1. monoclinic Mn7Al2O10 (C2): r2SCAN+U formation energy per atom -2.3 eV per atom